Computed values

| Crystal | Symmetry | Theory | Volume [Å³/atom] |
|---|---|---|---|
| ordered RuGe0.25Sn0.75 | R3 | AM05 | 16.1 |